DFT-r2SCAN run on O vacancy in the vicinity of the a-SiO2/a-Al2O3 interface, 4.7 Å into the amorphous SiO2 from interface 1, at a site bonded to 2 Si (remark: one site in one model; the same calculation in HSE06 missed its lab check) finished: transition level above valence band of amorphous Al2O3 (+2/0) = 1.33 eV